Compound & System & Theory & Lowest Wiberg bond order from Pb to the ligand's carboxyl O & Highest Wiberg bond order from Pb to the ligand's carboxyl O & Lowest Wiberg bond order from Pb to water & Highest Wiberg bond order from Pb to water \\
\hline
aqueous-phase [Pb(C2O4)(H2O)2] & distorted seesaw, singlet, ligand bound by 2 carboxyl O; ligand, in any protonation state: oxalate & ωB97M-V/SMD//B3LYP-D4 with no outer waters & 0.31 & 0.35 & 0.19 & 0.26 \\